First-principles data

Task: estimate the MVS result for MgAl$_{2}$HfO$_{6}$ (space group R3).
Answer: mean electron mass 0.87 electron masses